First-principles data

Q: What does evGW0@r2SCAN give for Ga₅P₄Sb (space group R3m, #160) (at 3 GPa) (remark: doubtful)?
A: The calculated smallest direct gap is 1.020 eV.

Task: estimate the PET-OMAD-S (machine-learned potential) result for InAl₅As₄P₂ (space group P3m1, #156).
Answer: elastic constant C44 29.10 GPa, Poisson's ratio (Hill average) 0.287, Vickers hardness (empirical estimate) 5.273 GPa, longitudinal speed of sound in a polycrystal 5.625 km/s, transverse speed of sound in a polycrystal 3.073 km/s and elastic Debye temperature 359.4 K

Task: estimate the r2SCAN result for NiLi7 (space group Fm-3m) (on the lattice of NiAg7).
Answer: density of states within about 0.2 eV of the Fermi level 0.405 states/eV per atom and largest spin moment on one atom 0.056 μB

Q: What does PBEsol give for Zr₂TiGa (space group P4/mmm, #123)?
A: The bulk modulus is 113 GPa.

Q: What does PBEsol give for Sr₂In (space group I4/mmm, #139) (remark: without LO-TO splitting)?
A: The top optical phonon is 108 cm⁻¹.

Q: What does vdW-DF2 give for CoAsS₄ (space group C2/m, #12)?
A: The energy of formation is -0.28 eV per atom.

Q: What does r2SCAN give for SrZn2O3 (space group Cmmm)?
A: The energy of formation is -1.88 eV per atom.

Task: estimate the r2SCAN result for MgLaNi2Si2 (space group P-3m1) (remark: doubtful).
Answer: resistivity at 300 K 40.3 μΩ cm

Task: estimate the r2SCAN+D3(BJ) result for Cd₂ZrO₄ (space group Imma, #74) (remark: without LO-TO splitting).
Answer: top optical phonon 640 cm⁻¹

Task: estimate the PBEsol result for LaCuSi₃ (space group I4mm, #107).
Answer: volume 17.3 Å³ per atom

Task: estimate the PBEsol result for Ge3Sn (space group P-6m2) (remark: doubtful; metallic, and in good metals electrons carry most of the heat; the lattice part leaves out scattering by electrons, so may be too high).
Answer: lattice thermal conductivity along the c axis at 300 K 13.22 W/(m K)

Task: estimate the rMS-RPBEl result for EuFeCoP₂ (space group I-4m2, #119).
Answer: volume 15.2 Å³ per atom

Task: estimate the PBEsol result for Li₂SnO₃ (space group Cmmm, #65).
Answer: volume 10.4 Å³ per atom

Q: What does OFR2 give for CdMg₂S₂Se (space group R3m, #160)?
A: The calculated band gap is 1.82 eV.

Q: What does rVV10 give for ZrSnPtS6 (space group Cm)?
A: The shear modulus (Hill average) is 22.17 GPa, the Young's modulus (Hill average) is 55.95 GPa, the Poisson's ratio (Hill average) is 0.262 and the hole mass (harmonic mean over directions) is 0.604 m_e.

Q: What does HSE06 give for MnInGaTe₄ (space group I-4, #82) (remark: not the ground state)?
A: The mean electron mass is 0.58 electron masses.